## (0001)-oriented α-Al<sub>2</sub>O<sub>3</sub> with a hydroxylated surface (15.3 bridging OH sites/nm²), band of the O-H stretch of hydrogen-bonded OH bonded to two Al (the higher in wavenumber of 2 such; 2 modes per cell) at the reacting site after the step O-H* + O-MoF5* → (O)2MoF4* + HF (earlier: MoF6 binds at O-H and loses F as HF), 1.4 nm² per periodic cell
r²SCAN+rVV10 results
remark: the product may have lower forms
⟨d⟩ of the stretching bonds: 0.968 Å
bond-projected interatomic force constant in Cartesian coordinates: 45.8 eV/Å²
hydrogen-bond length from H to F or O: 1.98 Å